First-principles data

Q: What does binary-encounter-Bethe (BEB) theory on G0W0 levels//ωB97X-D3(BJ) give for gaseous P(NMe2) (name: (dimethylamido)phosphorus) (remark: this method missed its lab check)?
A: The maximum total electron-impact ionization cross section is 12.6 Å².

Task: estimate the binary-encounter-Bethe (BEB) theory on G0W0 levels//ωB97X-D3(BJ) result for gaseous SiMe2(nBu) (name: butyldimethylsilicon) (remark: this method missed its lab check).
Answer: maximum total electron-impact ionization cross section 22.4 Å²

Task: estimate the binary-encounter-Bethe (BEB) theory on Hartree-Fock orbitals with an ωB97M-V threshold result for gaseous Cr(CO)5(CNMe) (name: pentacarbonyl(methyl isocyanide)chromium) (remark: not checked against measurements; its ionization threshold is unsure).
Answer: maximum total electron-impact ionization cross section 22.5 Å² and electron energy E$_{max}$ at peak ionization cross section 94 eV

Task: estimate the binary-encounter-Bethe (BEB) theory on G0W0 levels//ωB97X-D3(BJ) result for gaseous Pt(CO)4 (name: tetracarbonylplatinum) (remark: not checked against measurements).
Answer: maximum total electron-impact ionization cross section 18.2 Å² and electron energy E$_{max}$ at peak ionization cross section 88 eV

Task: estimate the binary-encounter-Bethe (BEB) theory on Hartree-Fock orbitals with an ωB97M-V threshold result for gaseous BMe2(NMe3) (name: dimethyl(trimethylamine)boron) (remark: this method missed its lab check).
Answer: maximum total electron-impact ionization cross section 19.4 Å²

Q: What does binary-encounter-Bethe (BEB) theory on Hartree-Fock orbitals with an ωB97M-V threshold give for gaseous Sn(NH2)2 (name: diamidotin) (remark: this method missed its lab check)?
A: The maximum total electron-impact ionization cross section is 9.65 Å².

Task: estimate the binary-encounter-Bethe (BEB) theory on G0W0 levels//ωB97X-D3(BJ) result for gaseous MoCp2Cl2 (name: dichlorobis(cyclopentadienyl)molybdenum) (remark: not checked against measurements).
Answer: maximum total electron-impact ionization cross section 38.1 Å² and electron energy E$_{max}$ at peak ionization cross section 68 eV

Task: estimate the binary-encounter-Bethe (BEB) theory on Hartree-Fock orbitals with an ωB97M-V threshold result for gaseous GeCl3(NSi2H6) (name: trichloro(disilylamino)germane) (remark: this method missed its lab check).
Answer: maximum total electron-impact ionization cross section 20.7 Å²

Task: estimate the binary-encounter-Bethe (BEB) theory on G0W0 levels//ωB97X-D3(BJ) result for gaseous HfCpBr3 (name: tribromo(cyclopentadienyl)hafnium) (remark: not checked against measurements).
Answer: maximum total electron-impact ionization cross section 28.6 Å² and electron energy E$_{max}$ at peak ionization cross section 65 eV

Q: What does binary-encounter-Bethe (BEB) theory on G0W0 levels//ωB97X-D3(BJ) give for gaseous SnCl3(OH) (name: trichloro(hydroxo)tin) (remark: this method missed its lab check)?
A: The maximum total electron-impact ionization cross section is 14.8 Å².

Task: estimate the binary-encounter-Bethe (BEB) theory on G0W0 levels//ωB97X-D3(BJ) result for gaseous HfFCl2 (name: dichlorofluorohafnium) (remark: not checked against measurements).
Answer: maximum total electron-impact ionization cross section 12.0 Å² and electron energy E$_{max}$ at peak ionization cross section 73 eV

Q: What does binary-encounter-Bethe (BEB) theory on G0W0 levels//ωB97X-D3(BJ) give for gaseous WOF2 (name: difluorooxotungsten) (remark: not checked against measurements)?
A: The maximum total electron-impact ionization cross section is 8.42 Å² and the electron energy E$_{max}$ at peak ionization cross section is 96 eV.

Task: estimate the binary-encounter-Bethe (BEB) theory on Hartree-Fock orbitals with an ωB97M-V threshold result for gaseous SiCl3Br (name: bromotrichlorosilane) (remark: this method missed its lab check).
Answer: maximum total electron-impact ionization cross section 15.0 Å²

Q: What does binary-encounter-Bethe (BEB) theory on G0W0 levels//ωB97X-D3(BJ) give for gaseous La(OH)2 (name: dihydroxolanthanum) (remark: not checked against measurements)?
A: The maximum total electron-impact ionization cross section is 11.2 Å² and the electron energy E$_{max}$ at peak ionization cross section is 67 eV.

Q: What does binary-encounter-Bethe (BEB) theory on G0W0 levels//ωB97X-D3(BJ) give for gaseous AlMe(nBu) (name: butyl(methyl)aluminium) (remark: this method missed its lab check)?
A: The maximum total electron-impact ionization cross section is 19.1 Å².

Task: estimate the binary-encounter-Bethe (BEB) theory on Hartree-Fock orbitals with an ωB97M-V threshold result for gaseous GeMe2(CF3) (name: dimethyl(trifluoromethyl)germanium) (remark: this method missed its lab check).
Answer: maximum total electron-impact ionization cross section 12.7 Å²

Task: estimate the binary-encounter-Bethe (BEB) theory on Hartree-Fock orbitals with an ωB97M-V threshold result for gaseous SF4Br (name: bromotetrafluorosulfur) (remark: this method missed its lab check; a species has a lower, rearranged form).
Answer: maximum total electron-impact ionization cross section 9.36 Å²

Q: What does binary-encounter-Bethe (BEB) theory on Hartree-Fock orbitals with an ωB97M-V threshold give for gaseous Si(tBu)Cl2 (name: (tert-butyl)dichlorosilicon) (remark: this method missed its lab check)?
A: The maximum total electron-impact ionization cross section is 19.3 Å².

Task: estimate the binary-encounter-Bethe (BEB) theory on G0W0 levels//ωB97X-D3(BJ) result for gaseous AlCl2(OPh) (name: dichloro(phenoxo)aluminium) (remark: this method missed its lab check).
Answer: maximum total electron-impact ionization cross section 24.2 Å²

Q: What does binary-encounter-Bethe (BEB) theory on G0W0 levels//ωB97X-D3(BJ) give for gaseous BF3(NHMe2) (name: (dimethylamine)trifluoroboron) (remark: this method missed its lab check)?
A: The maximum total electron-impact ionization cross section is 12.8 Å².

Q: What does binary-encounter-Bethe (BEB) theory on G0W0 levels//ωB97X-D3(BJ) give for gaseous C2H2 (name: acetylene) (remark: this method missed its lab check)?
A: The maximum total electron-impact ionization cross section is 4.58 Å².

Task: estimate the binary-encounter-Bethe (BEB) theory on G0W0 levels//ωB97X-D3(BJ) result for gaseous FeO (name: iron monoxide) (remark: not checked against measurements).
Answer: maximum total electron-impact ionization cross section 6.36 Å² and electron energy E$_{max}$ at peak ionization cross section 94 eV

Task: estimate the binary-encounter-Bethe (BEB) theory on G0W0 levels//ωB97X-D3(BJ) result for gaseous PMe3 (name: trimethylphosphine) (remark: this method missed its lab check).
Answer: maximum total electron-impact ionization cross section 13.8 Å²

Task: estimate the binary-encounter-Bethe (BEB) theory on G0W0 levels//ωB97X-D3(BJ) result for gaseous ZrOCl (name: chlorooxozirconium) (remark: not checked against measurements).
Answer: maximum total electron-impact ionization cross section 10.5 Å² and electron energy E$_{max}$ at peak ionization cross section 70 eV